DFT results

Q: What does PBE give for Au5Zn (space group No. 155)?
A: The ΔE_f is -0.09 eV atom⁻¹.

Q: What does PBEsol give for PtPdSi2 (space group No. 31) (+1.5% uniaxial strain along [010])?
A: The average volume per atom is 14.8 A^3/atom.